Computed values

Dissolved Ta in TiSi2 (space group Cmcm) (rich limits set by the pure elements or spontaneous vacancies, ignoring other compounds) was studied in optB86b-vdW on r2SCAN geometries (remark: the same calculation in r2SCAN missed its lab check; this route is in doubt), where its activation energy for Ti-vacancy-mediated diffusion at equilibrium under Ti-rich conditions, referenced to the most stable site equals 8.34 eV and its equilibrium activation energy Q for diffusion via Ti vacancies in the Si-rich limit, measured from its lowest-energy site equals 6.26 eV.

Ir solute in pentatitanium trisilicide (space group No. 193) (Δμi ≤ 0 and vacancy E_f ≥ 0 as the only bounds on the rich limits, no limits from other compounds) was studied in RPBE on r2SCAN geometries (remark: the same calculation in r2SCAN missed its lab check), where its activation energy for Ti-vacancy-mediated diffusion at equilibrium under Ti-rich conditions, referenced to the most stable site equals 6.41 eV and its equilibrium activation energy Q for diffusion via Ti vacancies in the Si-rich limit, measured from its lowest-energy site equals 3.94 eV.

Zr solute in RuTi (space group No. 221) (Δμi ≤ 0 and vacancy E_f ≥ 0 as the only bounds on the rich limits, no limits from other compounds) was studied in PBEsol on r2SCAN geometries (remark: the same calculation in r2SCAN missed its lab check; this route is in doubt), where its equilibrium activation energy Q for diffusion via Ti vacancies in the Ru-rich limit, measured from its lowest-energy site equals 4.64 eV and its activation energy for Ti-vacancy-mediated diffusion at equilibrium under Ti-rich conditions, referenced to the most stable site equals 6.15 eV.

Ge solute in titanium diboride (space group No. 191) (Δμi ≤ 0 and vacancy E_f ≥ 0 as the only bounds on the rich limits, no limits from other compounds) was studied in RPBE on r2SCAN geometries (remark: the same calculation in r2SCAN missed its lab check; may not be converged with the cell's size; this route is in doubt), where its activation energy for Ti-vacancy-mediated diffusion at equilibrium under Ti-rich conditions, referenced to the most stable site equals 12.88 eV and its equilibrium activation energy Q for diffusion via Ti vacancies in the B-rich limit, measured from its lowest-energy site equals 5.75 eV.